Calculated properties

HfTiO$_{4}$ (hafnium titanate) in Pmn2$_{1}$, #31, Sc$_{\mathrm{Ti}}$, 1 in 4; r²SCAN (remark: doubtful: it includes the strain energy of another functional's geometry); ΔE$_{sub}$ 2.2 eV
Pb2SnS3 in P-3m1, Bi substituting for Pb, 1 in 8; PET-OMat-S (machine-learned potential); ΔE$_{sub}$ 0.8 eV